With r2SCAN meta-GGA, we obtain for Zr3Nb (space group Cmcm) a width of hyperbolic range of 0.00 eV and a mean interband ε2 from 800 to 2500 nm of 61.
Calculations on burpalite (Na2CaZrSi2O7F2) with r2SCAN meta-GGA yield a formation energy of -3.25 eV/atom.
With r2SCAN+rVV10, we obtain for hexagonal close-packed Ar a mean electron effective mass of 0.55 m_e. In the lab, Ar (solid, Fm-3m) shows an electron mass of 0.45 m_e (from Wannier series of methyl iodide impurity, impurity absorption spectra).
With r2SCAN meta-GGA, we obtain for Ca12AgZn6 (space group Im-3) (remark: metallic, and in good metals electrons carry most of the heat) a bulk over shear modulus of 2.45, a longitudinal sound speed of 3.70 km/s, a transverse sound speed of 1.90 km/s, a mean sound speed of 2.13 km/s, a Debye temperature of 204 K and a minimum lattice thermal conductivity of 0.43 W/(m K).